At the PBEsol+DMFT level, PdNi₂S₄ [Cmmm] shows a maximum PM-phase persistent d-shell moment of 0.286 μ_B, a largest instantaneous d-electron local moment of 1.123 μ_B and a QP mass enhancement of 1.541.